Calculated properties

crystal & space group & system & theory & remark & result \\
\hline
wurtzite AlN & P63mc & interstitial N, charge 0, spin 1/2, about Cs symmetry, nucleus: N with 4 Al at 1.85 to 1.92 Å, 3.72 Å from the atom with the most spin, mean of 2 alike & r2SCAN on HSE06 geometries & in a test radical the isotropic part was over 25% off the all-electron value & isotropic ¹⁴N hyperfine coupling a 4.21 MHz; axial ¹⁴N hyperfine coupling b (A∥ = a + 2b) 1.27 MHz \\
beta-Si$_3$N$_4$ & - & point defect Si$_\text{i}$, charge +3, spin 1/2, about Cs symmetry, nucleus: N with 3 Si at 1.76 to 1.80 Å, 2.29 Å from the atom with the most spin & HSE06 & - & isotropic ¹⁴N hyperfine coupling a 20.0 MHz; axial ¹⁴N hyperfine coupling b (A∥ = a + 2b) 6.70 MHz; net spin on the atom (in its Voronoi cell) 0.125 electrons; net s spin on the atom (in its PAW sphere) 0.008 electrons; net p spin on the atom (in its PAW sphere) 0.084 electrons \\
wurtzite GaN & P6$_3$mc & point defect V$_\text{Ga}$, charge 0, spin 3/2, about C3v symmetry, nucleus: N with 3 Ga at 1.92 Å, with the most spin, mean of 4 alike & PBEsol on HSE06 geometries & - & isotropic ¹⁴N hyperfine coupling a 8.59 MHz; axial ¹⁴N hyperfine coupling b (A∥ = a + 2b) 8.66 MHz; quadrupole coupling eQVzz/h of ¹⁴N 2.02 MHz; net spin on the atom (in its Voronoi cell) 0.583 electrons \\
sinoite (Si$_2$N$_2$O) & - & (H$_\text{i}$ + N$_\text{O}$) complex, charge -1, spin 1/2, about Cs symmetry, nucleus: N with 3 Si at 1.71 to 1.76 Å, 1.76 Å from the atom with the most spin, mean of 2 alike & HSE06 & this charge is never the stable one & isotropic ¹⁴N hyperfine coupling a 30.9 MHz; axial ¹⁴N hyperfine coupling b (A∥ = a + 2b) 0.89 MHz; quadrupole coupling eQVzz/h of ¹⁴N -2.19 MHz; field-gradient asymmetry η 0.16; net spin on the atom (in its Voronoi cell) 0.042 electrons; net s spin on the atom (in its PAW sphere) 0.009 electrons \\
h-BN & P63/mmc & vacancy of N next to interstitial H, at the measured lattice, charge -1, spin 1/2, about Cs symmetry, nucleus: N with 3 B at 1.44 to 1.45 Å, 3.28 Å from the atom with the most spin, mean of 2 alike & DD-PBE0 on HSE06 geometries & - & isotropic ¹⁴N hyperfine coupling a 2.26 MHz; axial ¹⁴N hyperfine coupling b (A∥ = a + 2b) 0.41 MHz; quadrupole coupling eQVzz/h of ¹⁴N -0.18 MHz; net spin on the atom (in its Voronoi cell) 0.011 electrons \\